wurtzite GaN in P63mc, Fe on Ga's site next to Sc on Ga's site, charge 0, spin 5/2, about C1 symmetry, nucleus: Ga with 4 N at 1.94 to 1.95 Å, 3.16 Å from the atom with the most spin, mean of 2 alike by r2SCAN on HSE06 geometries (remark: the isotropic part lacks core polarization; in a test radical the isotropic part was over 25% off the all-electron value) -> A_iso(⁶⁹Ga) 7.51 MHz, ⁶⁹Ga anisotropic hyperfine parameter b (A∥ = a + 2b) 0.99 MHz